DFT results

Ti3Nb2C4 in C2/m, (40-1) surface
functional: DFT-r2SCAN
E_surf: 2.13 J/m²

Mg3Hg12WS16 in I-43m, (112) surface
functional: r²SCAN+rVV10
E_surf: 0.31 J/m²